We ran LAK on r2SCAN geometries on an In atom (neighbours O at 2.08, 2.08, 2.09, 2.12 and 2.28 Å; nearest metal Ga at 3.00 Å; 2.53 Å from the defect) at an O vacancy holding two H (charge +1; as two H on metals; the missing O was bonded to 3 In and 1 Zn; nearest metals Zn at 1.7 Å, In at 2.3 Å, In at 2.3 Å, In at 2.5 Å and Zn at 3.0 Å) in amorphous InGaZnO4 (remark: a learned potential made the glass; the structure isn't a minimum in HSE06; the isotropic part lacks core polarization; this form is never the stable one in HSE06) and found that its isotropic hyperfine parameter a for In-115 is -27.7 MHz, its principal hyperfine parameter Aii of ¹¹⁵In (smallest in magnitude) is -24.2 MHz, its ¹¹⁵In hyperfine interaction along the principal axis of second-strongest coupling is -29.0 MHz and its largest-magnitude principal value of the ¹¹⁵In hyperfine tensor is -29.8 MHz.